Computed values

DFT-LDA gives a neutral B interstitial in Zn$_5$Ag [#189] (Zn-rich limit, 36-atom supercell) (remark: doubtful: it includes the strain energy of another functional's geometry) an E$_{form}$ of 2.52 eV.
HSE06+D3 predicts that a free-standing 2D crystal of Hf$_2$S$_3$Te [#12] (4-layer) has a calculated minimum vertical band gap of 0.696 eV.
r²SCAN+SOC gives TiHf$_2$N (0 1 0) [#71] (4.1 Å slab) a density of states within about 0.2 eV of the Fermi energy of 0.551 states/eV per atom.
r²SCAN predicts that a Br substitutional on Se (site 3 of 5) in ZnCd$_7$Se$_5$Te$_3$ [#156] (1/15 substitution) has a substitutional energy of 0.72 eV.
optPBE-vdW predicts that In$_2$Zr$_6$N (1 1 1) [#225] (5.1 Å slab) has a vacuum work function of 4.21 eV.
WC gives ZnBeTe$_2$ (1 1 0) [#122] (10.3 Å slab) an ionization potential of 5.26 eV.
AM05 predicts that hexagonal CdS has a calculated largest gap near E$_F$ of 1.158 eV and a calculated HOMO-LUMO gap of 1.158 eV. In experiments on it, the band gap is 2.5 eV (298 K).
GGA-PBEsol gives Ta2AgAl3 [P63/mmc] a calculated band gap E$_g$ of 0.00 eV.
HSE predicts that a (001)-oriented film of Co$_7$Nb$_2$ (thickness ≈ 12 Å, Ni substituted for the outermost Co) has a density of states within about 0.2 eV of the Fermi energy of 0.440 states/eV per atom, a spin polarisation near the Fermi level of -2.32 % and a maximum local spin moment of 1.961 Bohr magnetons.
r²SCAN+SOC gives Ir$_2$YO$_6$ [#162] (remark: not the ground state) a total magnetic moment per atom of 0.29 μ_B/atom.
HSE gives a Sb substitutional on W (next to 6 Se) in MoWSeTe$_3$ [#156] (dopant: Sb, 25%) a calculated HOMO-LUMO gap of 0.000 eV.
PBEsol+DMFT gives Mn$_2$La$_2$O$_3$Se$_2$ (1 0 0) [#139] (4.0 Å slab) (remark: not the ground state) a long-time d-shell moment in the paramagnet (maximum over sites) of 4.806 Bohr magnetons and a max. instantaneous d moment of 4.827 Bohr magnetons.
HSE gives Mo$_5$V$_4$ (1 1 0) [#139] (19.4 Å slab) a density of states within about 0.2 eV of the Fermi energy of 0.567 states/eV per atom.
HSE predicts that an In substitutional on Pd (11-fold site) in Pd$_2$Si [#157] (1/18 substitution) (remark: doubtful: it includes the strain energy of another functional's geometry) has a substitutional energy of 1.74 eV.
TM gives the (010) surface of MgCoGa2 [P21/c] (3.6 Å film) a vacuum work function of 4.24 eV.
AM05 predicts that a neutral H interstitial in KYO2 [P63/mmc] (32-atom cell) (remark: doubtful) has a total spin moment per cell of 0.337 Bohr magnetons and a maximum local spin moment of 0.016 Bohr magnetons.
MACE-MPA-0 (machine-learned potential) predicts that SnCoMg [#129] has a C44 of 4.34 GPa and a Poisson's ratio from the Hill-averaged bulk and shear moduli of 0.381.
B1WC gives a Pb substitutional on Mg (4-fold site) in hexagonal Mg$_3$BN$_3$ (1/18 substitution) a calculated largest gap near E$_F$ of 2.277 eV and a calculated HOMO-LUMO gap of 2.277 eV.
GGA-PBEsol predicts that Cd5ZnO6 [C2/m] has a mean atomic volume of 12.4 Å3/atom.
r²SCAN gives a neutral Nb vacancy in NbSi [#198] (32 atoms per supercell) a mean outward NN displacement Δr around the defect of -0.017 angstrom and a largest displacement magnitude among host-lattice atoms of 0.327 angstrom.
rVV10 gives a Cu substitutional on Zn in ZnCdI$_4$ [#115] (1/4 substitution) (remark: doubtful) a total spin moment per cell of 0.331 Bohr magnetons and a maximum local spin moment of 0.101 Bohr magnetons.
PBEsol+D3(BJ) gives Ag$_3$Ca$_3$As$_2$Sb (10-10) [#189] (18.7 Å slab) a vacuum work function of 2.30 eV.
MS-B86bl gives the (100) surface of YCo2Si2 [I4/mmm] (7.7 Å film) (remark: doubtful: it includes the strain energy of another functional's geometry) a γ$_{surf}$ of 2.30 J/m^2.
DFT-LDA predicts that a neutral I vacancy in LaF2I [R-3m] (32-atom cell, from the pure elements) (remark: doubtful: it includes the strain energy of another functional's geometry) has an E$_{form}$ of 4.09 eV.